Q: What does TASK give for an O vacancy with added H near the interface of amorphous La2O3 on amorphous SiO2 (2.4 Å into the amorphous La2O3 from interface 1) (remark: one site in one model; the same calculation in HSE06 missed its lab check)?
A: The transition level above valence band of amorphous La2O3 (+1/0) is 3.77 eV.